r2SCAN+rVV10 run on TlCePdSe3 (P21/m) finished: Fermi-level density of states = 0.27 per eV per atom
r²SCAN run on Ir2PtZn8 (Cmmm) finished: Fermi-level density of states = 0.39 per eV per atom